ωB97M-V//ωB97X-D3(BJ) predicts that H atom loss from gas-phase IrHF⁻ to give IrF⁻ (remark: not checked against measurements) has an E_diss at 0 K of 3.81 eV.